Simulation summary

When tetragonal MgZrRh (P4/nmm) is calculated with PET-OMAD-S (machine-learned potential), the lowest optical phonon frequency at Γ (imaginary shown as negative) is 90.07 1/cm.
When trigonal Hf$_{2}$Ta$_{2}$CN$_{3}$ (P-3m1) is calculated with PET-OMat-S (machine-learned potential), the lowest optical phonon frequency at Γ (imaginary shown as negative) is 78.46 1/cm.
When CrAl4 (I4/m) is calculated with r²SCAN (remark: doubtful: it relaxed to a cell whose proportions differ from the given one's by over 8%), the lowest optical phonon frequency at Γ (imaginary shown as negative) is 212.3 1/cm.
We ran PET-OMat-S (machine-learned potential) on tetragonal Pb$_{2}$FeTaO$_{6}$ (I4/m) (remark: not the ground state) and found that its lowest optical phonon frequency at Γ (imaginary shown as negative) is -33.90 1/cm.
When rhombohedral Ag$_{2}$GaAl$_{4}$ (R-3m) is calculated with SevenNet-0 (machine-learned potential), the lowest optical phonon frequency at Γ (imaginary shown as negative) is 36.64 1/cm.
When monoclinic Ca$_{2}$BiF (P2$_{1}$/c) is calculated with GGA-PBEsol, the lowest optical phonon frequency at Γ (imaginary shown as negative) is 35.69 1/cm.
We ran EAM (force field) on orthorhombic Pt$_{3}$Ni$_{7}$ (Pmm2) and found that its lowest optical phonon frequency at Γ (imaginary shown as negative) is 41.92 1/cm.
We ran SevenNet-0 (machine-learned potential) on tetragonal V$_{5}$MnFe$_{4}$ (P4/mmm) and found that its lowest optical phonon frequency at Γ (imaginary shown as negative) is 43.45 1/cm.
We ran GGA-PBEsol on PdAuAg (C2) and found that its lowest optical phonon frequency at Γ (imaginary shown as negative) is 78.24 1/cm.
When tetragonal NaLi$_{2}$AgI$_{4}$ (I-42m) is calculated with PET-MAD-S 1.6+D3(BJ) (machine-learned potential), the lowest optical phonon frequency at Γ (imaginary shown as negative) is 27.49 1/cm.
When trirutile ZnTa$_{2}$O$_{6}$ is calculated with GGA-PBEsol, the lowest optical phonon frequency at Γ (imaginary shown as negative) is 39.08 1/cm, the relative permittivity ε$_{r}$ (electronic contribution, averaged over directions) is 5.701, the directionally averaged long-wavelength refractive index is 2.388 and the signed birefringence (n$_{ε}$ − n$_{ω}$) is 0.080.
When trigonal Zn$_{6}$Se$_{5}$Te (P31m) is calculated with Stillinger-Weber (force field), the lowest optical phonon frequency at Γ (imaginary shown as negative) is 79.81 1/cm.
We ran GGA-PBEsol on rhombohedral Ag$_{7}$In$_{6}$ (R-3m) and found that its lowest optical phonon frequency at Γ (imaginary shown as negative) is 24.93 1/cm.
When orthorhombic Ca$_{2}$Ni$_{2}$GaC (Immm) is calculated with MACE-MPA-0 (machine-learned potential), the lowest optical phonon frequency at Γ (imaginary shown as negative) is 103.2 1/cm.
We ran SevenNet-l3i5+D3(BJ) (machine-learned potential) on PtS2Cl2 (C2/m) (remark: doubtful: it relaxed to a cell whose proportions differ from the given one's by over 8%) and found that its lowest optical phonon frequency at Γ (imaginary shown as negative) is 82.18 1/cm.
When Ti2VSi2Ge (Cmmm) is calculated with GGA-PBEsol, the lowest optical phonon frequency at Γ (imaginary shown as negative) is 59.05 1/cm.
When tetragonal ZrPd$_{5}$Zn$_{4}$ (P4/mmm) is calculated with SevenNet-0 (machine-learned potential) (remark: doubtful: it relaxed to a cell whose proportions differ from the given one's by over 8%), the lowest optical phonon frequency at Γ (imaginary shown as negative) is 39.55 1/cm.
We ran PET-OMat-S (machine-learned potential) on monoclinic Ba$_{2}$PtPd (P2$_{1}$/m) and found that its lowest optical phonon frequency at Γ (imaginary shown as negative) is 40.40 1/cm.
When orthorhombic LaYSc$_{2}$O$_{6}$ (Pmn2$_{1}$) is calculated with GGA-PBEsol, the lowest optical phonon frequency at Γ (imaginary shown as negative) is 94.99 1/cm.
We ran PET-OMat-S (machine-learned potential) on ScPd6Ga2 (C2/m) and found that its lowest optical phonon frequency at Γ (imaginary shown as negative) is 53.25 1/cm.
We ran GGA-PBEsol on triclinic RbCl$_{3}$ (P-1) and found that its lowest optical phonon frequency at Γ (imaginary shown as negative) is 23.10 1/cm.
We ran PET-MAD-S 1.6 (machine-learned potential) on BaTiRhP2 (I-4m2) and found that its lowest optical phonon frequency at Γ (imaginary shown as negative) is 84.42 1/cm.
When cubic HfIrCoIn (F-43m) is calculated with SevenNet-l3i5 (machine-learned potential), the lowest optical phonon frequency at Γ (imaginary shown as negative) is 55.74 1/cm.
We ran GGA-PBEsol on monoclinic SrYAgSe$_{3}$ (P2$_{1}$/m) and found that its lowest optical phonon frequency at Γ (imaginary shown as negative) is 46.78 1/cm.